Calculated properties

| Crystal | Case | Method | Remark | Energy per metal atom referenced to the bulk phase of the metal [eV] | Binding energy per atom relative to free atoms (positive = bound) [eV] |
|---|---|---|---|---|---|
| a 2-atom Re cluster on α-cristobalite SiO2(101) with 2.4 OSiMe3 and 2.4 OH per nm² | lowest form found, unreacted with the surface | rev-vdW-DF2 | the same calculation in r2SCAN+rVV10 missed its lab check; may include a change of the surface itself; an atom lies within the surface; rests on an intact structure that is metastable against reacting with the surface | 5.46 | 2.62 |